When the initial uptake of bis(ethylcyclopentadienyl)ruthenium with no inhibitor on θ-TaN(0001), with a full layer of NH in the places of the next N versus methylated amorphous SiO2 (a model of SiOCH), with 2.8 Si-CH3 and 1.4 OH per nm² (P_prec = 10 Pa) is calculated with transition-state theory on rev-vdW-DF2//r2SCAN+rVV10 (no better than guessing on published processes) (remark: this method missed its lab check on sticking probabilities; first steps on ideal surfaces, not a film's selectivity; one patch of a glass that a learned potential made; the slab may have a lower form; this approach missed its lab check on selectivity; uptake on SiOCH may be too high), the log₁₀ of the NH-covered TaN-to-SiOCH uptake rate ratio at 250 °C is -9.6 and the log₁₀ of the NH-covered TaN-to-SiOCH uptake rate ratio at 350 °C is -8.5.